Calculated properties

HfTiBe2Si2 (space group P-3m1) by DFT-r2SCAN => formation energy -0.62 eV atom⁻¹